Calculated properties

We ran r²SCAN+rVV10 on Cs2AgCrI6 (R-3m) and found that its formation energy is -1.04 eV/atom.
When Fe₂OCl₄ (Pmmn) is calculated with r²SCAN, the formation energy is -1.20 eV/atom.
When SnBa₄I₅ (C2/m) is calculated with r²SCAN+rVV10, the formation energy is -1.69 eV/atom.
When RbLiZn3S4 (I-4m2) is calculated with HSEsol, the formation energy is -0.97 eV/atom.
When Ga₂Pt₃IrSc₂ (Pn3̄m) is calculated with PBE, the formation energy is -0.87 eV/atom.
When SrCdHf2S6 (P-31m) is calculated with r²SCAN+rVV10, the formation energy is -1.71 eV/atom.
We ran r²SCAN on Ca2Ir3Pt6B5 (P3m1) and found that its formation energy is -0.59 eV/atom.
We ran r²SCAN on Sc3Ta2N6 (C2/m) and found that its formation energy is -1.73 eV/atom.
When elemental sulfur (P3₁21) is calculated with r²SCAN+rVV10, the formation energy is 0.04 eV/atom. In experiments on S (monoclinic, P21/c), the formation enthalpy is 0.3 kJ/mol, or 0.00311 eV/atom (298 K, relative to rhombic S).
When PdPtI4 (C2/c) is calculated with HSE06+D3, the formation energy is -0.24 eV/atom.
When K2PdS2 (Immm) is calculated with r²SCAN+rVV10, the formation energy is -1.08 eV/atom.
We ran r²SCAN on BiAcTe (Pnma) and found that its formation energy is -1.39 eV/atom.